Within r2SCAN meta-GGA, a (101̄0)-oriented hexagonal AgCa₃Ga₃Sn₂ surface (No. 189) (18.8-Å-thick slab) is found to have a surface formation energy of 0.81 J/m^2.

Within r2SCAN+D3(BJ), a 2D sheet of monoclinic Hf₃S₈Sn (No. 10) (number of layers: 1) is found to have an ionization energy of 6.85 eV.

In experiments on Ni0.75Pt0.25 (alloy), the saturation moment per atom is 0.44 μB. Within r2SCAN+rVV10, PtNi3 (I4/mmm) is found to have a net magnetization of 0.70 μ_B/atom.

Substitutional Co on the Ni site (Co_Ni) in tetragonal Ga₅Ni (No. 140) (substitution level 1/4) was studied in r2SCAN meta-GGA (remark: doubtful), where its electronic DOS in a window of about ±0.4 eV centered on the Fermi energy equals 0.293 states/eV per atom.

Within PBEsol+D3, orthorhombic CdMg₆O₈Zn (No. 65) is found to have a calculated maximum bandgap in the neighbourhood of the Fermi energy of 1.795 eV and a calculated ε(lowest unoccupied) − ε(highest occupied) of 1.795 eV.

Substitutional Sn on the In site (Sn_In) (site 5 of 5) in monoclinic GaIn₇Te₈ (No. 5) (substitution level 1/14) was studied in r2SCAN meta-GGA, where its cell length a equals 11.14 Å, its lattice parameter b equals 8.587 Å, its c equals 11.22 Å, its ⟨d⟩ from the doped site to its 4 NNs equals 2.916 Å and its relative change in volume per atom equals 0.497 %.

A neutral Ge monovacancy (V_Ge) in tetragonal AgAlGeS₄ (No. 82) (35-site supercell) was studied in HSE06 hybrid DFT, where its calculated maximum bandgap in the neighbourhood of the Fermi energy equals 3.075 eV and its calculated ε(lowest unoccupied) − ε(highest occupied) equals 3.075 eV.

Within MACE-MPA-0 (machine-learned potential), A15 Mo₃Pt is found to have a polycrystalline longitudinal sound velocity of 5.637 km s⁻¹, an aggregate shear-wave velocity V_S of 2.424 km s⁻¹ and a θ_D^el of 325.4 K.

The (110) surface of Rh3CoGa4 (P4/mmm) (10.5 Å film) was studied in r2SCAN meta-GGA (remark: doubtful), where its E_vac − E_F equals 4.79 eV.

Au substituting for Pt (next to 6 Al and 3 Zr) in ZrPtAl (P-62c) (1 in 12) was studied in r2SCAN meta-GGA, where its electronic DOS in a window of about ±0.4 eV centered on the Fermi energy equals 0.409 states/eV per atom.

a (1 1 1)-oriented cubic BIr₆Sc₂ surface (No. 225) (18.4-Å-thick slab) was studied in HSE12s, where its calculated energy band gap equals 0.00 eV.

orthorhombic C₂LiN₂Na (No. 26) was studied in r2SCAN meta-GGA (remark: doubtful), where its conduction-band effective mass equals 2.73 m₀.